PBE+D3(BJ) gives lanthanum ditelluride (space group Pa-3) a formation energy of -1.01 eV/atom. PBE+D3(BJ) gives ordered Ta0.5Nb0.5WS4 (space group P1) (remark: doubtful: it relaxed to a cell whose proportions differ from the given one's by over 8%) a formation energy of -1.06 eV/atom. SevenNet-l3i5 (machine-learned potential) predicts that PbSrCuO3 (space group Imm2) has a formation energy of -1.46 eV/atom. PET-OMat-S (machine-learned potential) gives TmHg (space group Pm-3m) a formation energy of -0.48 eV/atom.